Simulation summary

Calculations on Mg2B [R-3m] with r²SCAN yield a ΔE_f of -0.1 eV/atom. Calculations on HfTiZnN [Cmcm] with r²SCAN yield a ΔE_f of -1.2 eV/atom.